Task: estimate the r2SCAN+D3 result for (PBr3)(P4O9) in R3m.
Answer: theoretical band gap 3.75 eV